Computed values

B6P4SbAs (C222) by DFT (LDA) (remark: doubtful: it includes the strain energy of another functional's geometry) → energy relative to the composition-weighted average of B3P2As and B3P2Sb in their I-4m2 forms 7.390 meV atom⁻¹